| compound | space group | case | theory | remark | result |
|---|---|---|---|---|---|
| Al₃Zr₄ | #191 | added Zr atom, occupying an Al site after displacing its Al atom | r²SCAN | - | relaxation volume (189-site supercell) 31.7 Å³; distance from the defect atom to the nearest Al atom 2.78 Å |
| O at an interstitial site in amorphous In-Ga-Zn oxide (In:Ga:Zn = 3:1:1 at. ratio) | - | at a site where it rests at charge 0 as a peroxide ion, with O bonded to Zn at 2.00 Å, In at 2.19 Å, In at 2.21 Å, and O bonded to In at 2.33 Å, In at 2.42 Å, Zn at 2.50 Å, In at 2.55 Å | HSE06 (relaxed in HSE06) | a learned potential made the glass; not checked against measurements, and a related check on crystals missed; one site in one model; includes a lasting rearrangement of the glass | transition level below conduction band (-1/-2) 0.89 eV; transition level above valence band (0/-2) 1.45 eV; transition level above valence band (-1/-2) 1.31 eV |
| Cu at the Σ5 (210)[001] symmetric tilt grain boundary in bcc W | - | solute coverage 1.11 atoms/nm² | r²SCAN | this method missed its lab check | segregation energy from its most stable site in bulk W (negative if bound) (most stable site) -1.68 eV |
| a-Ga-Zn-O (cation ratio Ga:Zn = 1:2) | - | O atom (bonded to 3 Ga; 2.82 Å from the defect) at an O vacancy holding one H (charge +1; as H on metal; the missing O was bonded to 2 Ga and 1 Zn; nearest metals Ga at 2.1 Å, Zn at 2.3 Å, Ga at 2.4 Å, Ga at 3.0 Å and Zn at 3.2 Å) | r²SCAN | such values missed their lab check; a learned potential made the glass; includes a lasting rearrangement of the glass | quadrupole coupling C_Q of ¹⁷O 6.21 MHz; field-gradient asymmetry η 0.84 |
| a single Cu adatom at a B step (with a triangular microfacet) of Ag(111) | - | - | transition-state theory on RPBE with r²SCAN+rVV10's prefactor | the same calculation in r2SCAN+rVV10 missed its lab check on barriers; the prefactor is assumed, and may be tenfold off | rate per path of descending the step by exchange (25 °C) 1.7e+10 s⁻¹; rate per path of descending the step by exchange (100 °C) 4.5e+10 s⁻¹ |
| hexagonal La2O3 | P-3m1 | Y on La's site next to a vacancy of O, in its lowest form at each charge | DD-r²SCAN | not checked against measurements | relaxation volume (charge +1, Fermi level at the valence band top) -2.2 Å³; relaxation volume (charge +1, Fermi level at the conduction band bottom) -1.7 Å³ |
| NbSi₂ | #180 | vacancy-mediated migration of W, occupying the Nb lattice site, associated with a missing Nb atom | r²SCAN | not checked against measurements; activation energies built on it missed their lab check | migration barrier (in all three dimensions) 5.49 eV; top of the highest hop in which the guest moves (above the lowest guest-vacancy pair) 5.49 eV |
| HCOOH* dissociation to COOH* and H* on the Ir(111) surface at a Cp precoverage of 1.9 nm⁻² | - | 1.61 nm² surface supercell | harmonic transition-state theory on RPBE//rev-vdW-DF2 | the layer has a lower arrangement that the search missed | log10 of the backward rate constant in s⁻¹ (300 °C, per site at unit coverages) 4.1 |
| isolated Al adatom at the A step of stepped Os(0001) (square microfacet) | - | - | transition-state theory on r²SCAN+rVV10 | this method missed its lab check on barriers | rate per path of hopping along the step's foot (25 °C) 0.030 s⁻¹; rate per path of hopping along the step's foot (100 °C) 23 s⁻¹; rate per path of hopping along the step's foot (250 °C) 45000 s⁻¹; rate per path of hopping along the step's foot (400 °C) 3e+06 s⁻¹ |
| reactant adduct in the vapor-phase protolysis step CuI + H₂O₂ → Cu(OOH) + HI | - | singlet state | ωB97X-D3(BJ) | - | entropy at 298 K and 1 bar relative to the separated reactants -129.0 J/(mol K); total Hirshfeld charge on the first reactant's atoms -0.19 e |
| Hf on Si's site near the interface of SiO2 on the polar faces of 4H-SiC | - | 2.5 Å into the amorphous SiO2 from interface 2, the C face, (000-1), of 4H-SiC against SiO2, at a site bonded to 1 C + 3 O | HISS | one site in one model; a metastable level in HSE06; includes a wider rearrangement of the stack; its rebonding leaves an atom further out short of a bond; the same calculation in HSE06 missed its lab check | transition level above valence band of 4H-SiC (+1/0) 2.09 eV; transition level above valence band of 4H-SiC (0/-1) 1.51 eV |
| wurtzite Al₀.₆₇Sc₀.₃₃N alloyed with Ca and Ti at 8.33% and 8.33% of the cation sites, respectively | - | 0 GPa, Al₂₄Sc₁₆Ti₄Ca₄N₄₈ quasirandom supercell, single configuration, one polar domain | LDA | the same calculation in r2SCAN+rVV10 missed its lab check; uncertain, as one strain is very soft | piezoelectric constant d31 -89.7 pm/V; piezoelectric constant d15 -1.7 pm/V |
| sphalerite-type Al₀.₇₅Sc₀.₂₅N with 4.17% Si occupancy of the cation sites and 4.17% C occupancy of the anion sites | - | no applied stress, one SQS realization with cell contents Al₃₄Sc₁₂Si₂C₂N₄₆ | r²SCAN+rVV10 | - | effective coordination number of N 3.8; mean bond length of N 1.931 Å; effective coordination number of C 3.8; mean bond length of C 1.923 Å |
| pristine anatase TiO₂(101) | - | etch step F2(g) → F (on 1 O) + F (on 1 Ti) (F2 breaking its F-F bond), 1.16 nm² supercell | r²SCAN+rVV10 | - | F-F distance at the transition state (a bond that the reaction breaks) 1.45 Å |
| surface reaction SiH₂I₂* → SiH₂I* + I* over Si-terminated Mo₃Si(110) with a preadsorbed I density of 5.9 per nm² | - | 1.35 nm² surface supercell | rev-vdW-DF2 | this method missed its lab check on clean surfaces' barriers; only an estimate, as no saddle converged; it binds differently on the clean surface | energy of the transition state less that on the clean surface, both relative to the gas 3.00 eV |
| baddeleyite (ZrO₂) | - | As substituting for Zr (As_Zr), spin magnetic moments of 1 and 0 μB in charge states 0 and -1, respectively | HSE | one charge is never the lowest (negative U); the host also self-traps holes; such values missed their lab check | emission width at 0 K (hole capture at charge -1) 0.47 eV |
| isolated Zr adatom on clean wurtzite ZnO(10-10) | - | - | r²SCAN+rVV10 | a lower site may have been missed | distance to the nearest O atom (at the easiest hop's saddle) 1.87 Å; height above the clean surface's outermost atom (at the easiest hop's saddle) 1.79 Å; Bader charge (at the easiest hop's saddle) 1.09 e; magnitude of its Hirshfeld spin moment (at the easiest hop's saddle) 1.66 μB |
| Al(CH3)2 adsorbed on Al-terminated RuAl(100) precovered with 2.5 (EtCp) per nm² | - | 1.61 nm² cell | RPBE//rev-vdW-DF2 | the same calculation in rev-vdW-DF2 missed its lab check on clean surfaces; the layer rearranges into a higher form than its reference, and a lower one may exist; an adsorbed state may be short-lived; the search may have missed a lower arrangement of the layer; the clean surface's cell may differ in width | change in adsorption energy from the clean surface (positive if weaker) 1.39 eV |
| monoclinic HfO2 | P21/c | Lu on Hf's site next to a vacancy of O, charge 0, spin 1/2, on the O site with 3 Hf at a mean 2.08 Å, about C1 symmetry, nucleus: Hf with 6 O at 2.04 to 2.23 Å, 3.44 Å from the atom with the most spin | DD-PBE0 on HSE06 geometries | hardly checked against measurements for such a metal; the orbital term is left out, and may be large; the isotropic part lacks core polarization | isotropic ¹⁷⁷Hf hyperfine coupling a 82.3 MHz; axial ¹⁷⁷Hf hyperfine coupling b (A∥ = a + 2b) 10.2 MHz |
| luzonite-type AlGa₃As₄ | - | Ge substituting for Ga (Ge_Ga), ordered compound, μi set to the pure elements | r²SCAN with HSE06 band edges | not checked against measurements | formation energy with Fermi level in mid gap 1.19 eV; most stable charge with Fermi level in mid gap 1 e |
| molybdenum vacancy close to the a-SiO₂/ML-MoS₂ interface | - | 3.1 Å deep in single-layer MoS₂ (interface 2), S-coordinated site, CN = 6 | HSE06+D3(BJ) | one site in one model; the carrier is trapped on other atoms nearby | net spin moment (charge state -1) 1 μB; shortest distance across the vacancy, S-S (charge state -1) 2.03 Å; largest Hirshfeld spin of one atom, on Mo (charge state -1) 0.57 μB |
| surface reaction SiH₂I_ads → SiHI_ads + H_ads on Ti₅Si₃(0001), Si/Ti termination | - | - | rev-vdW-DF2 | the program warned about an electronic state | Si-H distance in the transition state (breaking bond) 2.04 Å; magnitude of the transition state's imaginary frequency (rigid slab) 561 cm-1; net Bader charge on the adsorbate in the transition state -1.15 e; zero-point correction to the forward barrier -0.04 eV |
| the reaction RhCl(CO)2* → Rh(CO)2* + Cl* on Rh(211) precovered with 7.5 CH3 per nm² | - | 1.07 nm² cell | rev-vdW-DF2 | this method missed its lab check on clean surfaces' barriers; the barrier may be too high, as the path starts above the reactants' lowest state; the saddle has no imaginary mode on a rigid slab | energy of the transition state relative to the gas-phase reactant -1.65 eV |
| am-In₂O₃ | - | O atom (bonded to 4 In at 2.15 to 2.32 Å), sample 7, generated by quenching, no defect introduced | r²SCAN | such values missed their lab check; a learned potential made the glass | quadrupole coupling C_Q of ¹⁷O -1.59 MHz; field-gradient asymmetry η 0.51 |
| cyclic C(CH₃)(SiH₂)CHCHCHCH adsorbed on the Si-terminated HfSi(210) surface (lattice parameters b < c < a) | - | - | rev-vdW-DF2 | - | net Bader charge on the adsorbate -1.44 e; work function change on adsorption (one adsorbate per 1.07 nm²) -0.29 eV; highest harmonic wavenumber of the adsorbate 3093 cm-1 |
| the reaction Ni(CH2CHCH2)2* → Ni(CH2CHCH2)(CH2CCH2)* + H* on Ni-terminated δ-Ni2Si(100) (axes b < a < c) precovered with 13.4 Si per nm² | - | 1.05 nm² cell | harmonic transition-state theory on rev-vdW-DF2 | this method missed its lab check on clean surfaces' barriers; the barrier may be far too high, as the path may not begin at the reactant's lowest pose; the surface itself rearranges; DFT didn't follow the whole path; may be too fast, as any rise to the separated fragments isn't counted | log10 of the reaction probability per collision from the gas (300 °C) 0.0 |
| polar orthorhombic HfO₂ (space group Pca2_1) with 6.25% of the cations replaced by Ca and 6.25% by W | - | zero stress, one Hf₂₈Ca₂W₂O₆₄ SQS supercell, coherent switching, oxygen moving across the cation planes, Pbcm pathway | r²SCAN+rVV10 | not checked against measurements | switching barrier 150.9 meV per formula unit; energy of the reversed state relative to the start, with the dopants left in place 1.0 meV per formula unit; spontaneous polarization (half the charge switched along c) 68.1 μC/cm² |
| Al8Mo3 | C2/m | jump of one host Mo atom into a neighboring Mo vacancy, 3.63 Å jump with fractional vector 0, -1, 0, from the 2a Mo site to an equivalent one, cell with β = 101° | RPBE + a wind-force scattering model | the same calculation in r2SCAN missed its lab check; may be far off, as the crystal has few carriers; rough, as the atom's moment jumps along the path; rough, as its electronic state may switch along the path; not relaxed in its magnetic state; another atom leaves its site on the way; its sign is often wrong in transition metals | electron-wind coefficient K, the wind's effective charge times the resistivity (negative if pushed along the electron flow) (current along the jump) 3068 μΩ cm |
| self-trapped holes (a peroxide at charge +2) in amorphous Ga-Zn oxide (Ga:Zn = 2:1) | - | located within a few Å of an O atom contributing to the VBM, whose bonds were originally 1.82 Å to Ga and 1.85 and 1.91 Å to Zn | r²SCAN | a learned potential made the glass; not checked against measurements, and a related check on crystals missed; one site in one model; the holes would rather be in the valence band | transition level below conduction band (+2/0) 2.07 eV; transition level above valence band (+2/0) -0.13 eV |
| sapphire (Al₂O₃) | - | Mg–N defect pair (Mg_Al–N_O), lowest-energy configuration for each charge state | r²SCAN | not checked against measurements | transition level above valence band (0/-1) 1.21 eV; pressure coefficient of the transition level's height above the valence band (0/-1) -1 meV/GPa; pressure coefficient of the transition level's depth below the conduction band (0/-1) 50 meV/GPa |
| polar orthorhombic HfO₂ (space group Pca2_1) with 6.25% of the cations replaced by Sr and 6.25% by W | - | no applied stress, one SQS realization with cell contents Hf₂₈Sr₂W₂O₆₄ | r²SCAN+rVV10 | - | effective coordination number of O 3.2; mean bond length of O 2.116 Å |
| a single P adatom on monolayer 1T-ZrS2 | - | - | HSE06//r²SCAN+rVV10 | the same calculation in r2SCAN+rVV10 missed its lab check on barriers | hopping diffusion barrier in the easiest direction 0.370 eV |